HSE06 hybrid DFT predicts that substitutional nickel on the titanium site in rutile O2Ti (charge +2, spin 1, about Cs symmetry, nucleus: Ti with 6 O at 1.81 to 2.20 Å, 2.2 Å from the atom with the most spin) (remark: hardly checked against measurements for such a metal; a lower, rearranged state exists; the ground state is unsure) has an isotropic ⁴⁷Ti hyperfine coupling a of 2.85 MHz and an axial ⁴⁷Ti hyperfine coupling b (A∥ = a + 2b) of -0.05 MHz.